First-principles data

Task: estimate the DFT-HSE06 result for CaMgTl2Br3Cl3 (space group P1) (remark: doubtful: it includes the strain energy of another functional's geometry).
Answer: ΔE$_{mix}$ vs. R-3 CaMgTl$_{2}$Cl$_{6}$ and R-3 CaMgTl$_{2}$Br$_{6}$ -2.455 meV atom⁻¹